Simulation summary

[r²SCAN ΔSCF on r²SCAN+rVV10 geometries] hydroxylated wurtzite ZnO(10-10), with 3.0 terminal OH, 3.0 bridging OH and 3.0 H2O per nm², surface Zn atom (bonded to 3 O, and to Cl of the adsorbate; 1.6 Å below the adsorbate-free surface's top heavy atom) beside reacted SiMe3Cl (split into C3H10OSi (with OH from the slab, with no bond to the surface) and Cl (on Zn)), coverage 0.75 per nm² (remark: its lab check passed, but had no case like this; other products may be lower): ΔEB(Zn 2p3/2) relative to the substrate line = 0.60 eV, initial-state term of ΔEB(Zn 2p3/2) relative to the substrate line = 0.46 eV, Zn 2p3/2 core-level shift from the substrate line (final-state part only) = 0.14 eV